First-principles data

With r2SCAN meta-GGA, we obtain for Mo2CoNi (space group Pmmm) a mean Bader basin volume (Mo) of 13.9 Å³, a mean Bader basin volume (Co) of 11.9 Å³ and a mean Bader basin volume (Ni) of 12.2 Å³. Calculations on MoCrNiIr (space group Pmmm) with r2SCAN meta-GGA yield a mean Bader basin volume (Mo) of 13.3 Å³, a mean Bader basin volume (Cr) of 9.8 Å³, a mean Bader basin volume (Ni) of 11.4 Å³ and a mean Bader basin volume (Ir) of 17.9 Å³. With r2SCAN+rVV10, we obtain for C2H8Br2N4S2Se (space group P21/c) a mean Bader basin volume (C) of 6.4 Å³, a mean Bader basin volume (H) of 2.9 Å³, a mean Bader basin volume (N) of 16.2 Å³, a mean Bader basin volume (Se) of 25.3 Å³, a mean Bader basin volume (S) of 26.6 Å³ and a mean Bader basin volume (Br) of 38.9 Å³. Calculations on CH4FMgNa3O7P2 (space group P21/m) with r2SCAN+rVV10 yield a mean Bader basin volume (Na) of 8.7 Å³, a mean Bader basin volume (Mg) of 4.5 Å³, a mean Bader basin volume (H) of 3.9 Å³, a mean Bader basin volume (C) of 12.3 Å³, a mean Bader basin volume (P) of 3.3 Å³ and a mean Bader basin volume (O) of 16.9 Å³. Calculations on Rb4MgCdPb2 (space group C2/m) with r2SCAN meta-GGA yield a mean Bader basin volume (Rb) of 35.4 Å³, a mean Bader basin volume (Mg) of 21.9 Å³, a mean Bader basin volume (Cd) of 45.6 Å³ and a mean Bader basin volume (Pb) of 69.5 Å³. With r2SCAN meta-GGA, we obtain for Y2Au6In (space group P-3m1) a mean Bader basin volume (Y) of 15.7 Å³, a mean Bader basin volume (Au) of 23.7 Å³ and a mean Bader basin volume (In) of 17.0 Å³. Calculations on CaMg2MnS4 (space group I4/mmm) with r2SCAN meta-GGA yield a mean Bader basin volume (Ca) of 12.0 Å³, a mean Bader basin volume (Mg) of 6.0 Å³, a mean Bader basin volume (Mn) of 11.8 Å³ and a mean Bader basin volume (S) of 29.1 Å³. Calculations on C20H8F12N2O8Ru2 (space group P-1) with r2SCAN+rVV10 yield a mean Bader basin volume (N) of 13.4 Å³, a mean Bader basin volume (H) of 6.0 Å³, a mean Bader basin volume (Ru) of 13.4 Å³, a mean Bader basin volume (C) of 7.7 Å³, a mean Bader basin volume (O) of 14.8 Å³ and a mean Bader basin volume (F) of 15.2 Å³. Calculations on Ag3ZnIn (space group P-1) with r2SCAN meta-GGA yield a mean Bader basin volume (Ag) of 18.3 Å³, a mean Bader basin volume (Zn) of 14.2 Å³ and a mean Bader basin volume (In) of 19.3 Å³. With r2SCAN+U, we obtain for Mn4(P4O13)(PO4)(P2O7) (space group P-1) a mean Bader basin volume (Mn) of 7.7 Å³, a mean Bader basin volume (P) of 2.8 Å³ and a mean Bader basin volume (O) of 15.1 Å³. Calculations on AgAuZnAl (space group F-43m) with r2SCAN meta-GGA yield a mean Bader basin volume (Ag) of 18.3 Å³, a mean Bader basin volume (Au) of 24.1 Å³, a mean Bader basin volume (Zn) of 12.0 Å³ and a mean Bader basin volume (Al) of 8.4 Å³. Calculations on Cs3Au2Br (space group P4/mmm) with r2SCAN meta-GGA yield a mean Bader basin volume (Cs) of 36.7 Å³, a mean Bader basin volume (Au) of 43.0 Å³ and a mean Bader basin volume (Br) of 41.8 Å³. Calculations on CeUSbN2 (space group I4mm) with r2SCAN meta-GGA yield a mean Bader basin volume (Ce) of 18.4 Å³, a mean Bader basin volume (U) of 18.6 Å³, a mean Bader basin volume (Sb) of 35.6 Å³ and a mean Bader basin volume (N) of 12.2 Å³. Calculations on BaTi6O12 (space group C2/m) with r2SCAN+U yield a mean Bader basin volume (Ba) of 26.2 Å³, a mean Bader basin volume (Ti) of 7.1 Å³ and a mean Bader basin volume (O) of 13.3 Å³. Calculations on Zr3RhIrAuZn3 (space group P-6) with r2SCAN meta-GGA yield a mean Bader basin volume (Zr) of 13.9 Å³, a mean Bader basin volume (Rh) of 22.3 Å³, a mean Bader basin volume (Ir) of 24.2 Å³, a mean Bader basin volume (Au) of 22.9 Å³ and a mean Bader basin volume (Zn) of 14.7 Å³. Calculations on Mg2RhIr (space group Cm) with r2SCAN meta-GGA yield a mean Bader basin volume (Mg) of 5.4 Å³, a mean Bader basin volume (Rh) of 23.6 Å³ and a mean Bader basin volume (Ir) of 26.7 Å³. With r2SCAN meta-GGA, we obtain for Hf2MoAl (space group P4/mmm) a mean Bader basin volume (Hf) of 15.9 Å³, a mean Bader basin volume (Mo) of 22.9 Å³ and a mean Bader basin volume (Al) of 18.9 Å³. With r2SCAN meta-GGA, we obtain for WAl (space group P4/nmm) a mean Bader basin volume (W) of 21.1 Å³ and a mean Bader basin volume (Al) of 9.6 Å³. Calculations on W3Al (space group Pm-3n) with r2SCAN meta-GGA yield a mean Bader basin volume (W) of 18.4 Å³ and a mean Bader basin volume (Al) of 6.2 Å³. Calculations on NiPt3 (space group C2/m) with r2SCAN meta-GGA yield a mean Bader basin volume (Ni) of 10.2 Å³ and a mean Bader basin volume (Pt) of 15.8 Å³. Calculations on Pt2RhSb (space group P4/mmm) with r2SCAN meta-GGA yield a mean Bader basin volume (Pt) of 17.1 Å³, a mean Bader basin volume (Rh) of 14.9 Å³ and a mean Bader basin volume (Sb) of 15.2 Å³. Calculations on Ti4AlC2 (space group Cmcm) with r2SCAN meta-GGA yield a mean Bader basin volume (Ti) of 10.6 Å³, a mean Bader basin volume (Al) of 22.4 Å³ and a mean Bader basin volume (C) of 13.9 Å³. With r2SCAN meta-GGA, we obtain for BaPt3Au2 (space group P6/mmm) a mean Bader basin volume (Ba) of 23.0 Å³, a mean Bader basin volume (Pt) of 20.4 Å³ and a mean Bader basin volume (Au) of 18.8 Å³. Calculations on BaFe2Al3 (space group Cmcm) with r2SCAN meta-GGA yield a mean Bader basin volume (Ba) of 26.7 Å³, a mean Bader basin volume (Fe) of 20.9 Å³ and a mean Bader basin volume (Al) of 16.2 Å³. With r2SCAN+rVV10, we obtain for C8H15N3O3S (space group P-1) a mean Bader basin volume (C) of 8.7 Å³, a mean Bader basin volume (H) of 5.8 Å³, a mean Bader basin volume (O) of 15.6 Å³, a mean Bader basin volume (N) of 11.4 Å³ and a mean Bader basin volume (S) of 25.0 Å³. Calculations on BaBiPuO6 (space group P-31c) with r2SCAN+U yield a mean Bader basin volume (Ba) of 26.6 Å³, a mean Bader basin volume (Bi) of 19.2 Å³, a mean Bader basin volume (Pu) of 13.3 Å³ and a mean Bader basin volume (O) of 17.4 Å³. Calculations on CsCmS4 (space group P4/nbm) with r2SCAN+rVV10 yield a mean Bader basin volume (Cs) of 37.0 Å³, a mean Bader basin volume (Cm) of 18.8 Å³ and a mean Bader basin volume (S) of 24.8 Å³. Calculations on HfPdIn5 (space group P4/mmm) with r2SCAN meta-GGA yield a mean Bader basin volume (Hf) of 18.1 Å³, a mean Bader basin volume (Pd) of 20.6 Å³ and a mean Bader basin volume (In) of 23.2 Å³. Calculations on NpPt5Si (space group P4/mmm) with r2SCAN meta-GGA yield a mean Bader basin volume (Np) of 16.3 Å³, a mean Bader basin volume (Pt) of 18.7 Å³ and a mean Bader basin volume (Si) of 8.1 Å³. With r2SCAN meta-GGA, we obtain for Ca2AlNbO6 (space group I4/m) a mean Bader basin volume (Ca) of 11.6 Å³, a mean Bader basin volume (Al) of 3.1 Å³, a mean Bader basin volume (Nb) of 8.5 Å³ and a mean Bader basin volume (O) of 12.7 Å³. Calculations on PdPtCu2 (space group R3m) with r2SCAN meta-GGA yield a mean Bader basin volume (Pd) of 15.2 Å³, a mean Bader basin volume (Pt) of 16.3 Å³ and a mean Bader basin volume (Cu) of 11.3 Å³. Calculations on RbCuTiTe2Se (space group P21/m) with r2SCAN+rVV10 yield a mean Bader basin volume (Rb) of 27.6 Å³, a mean Bader basin volume (Cu) of 14.5 Å³, a mean Bader basin volume (Ti) of 10.6 Å³, a mean Bader basin volume (Te) of 39.6 Å³ and a mean Bader basin volume (Se) of 30.3 Å³.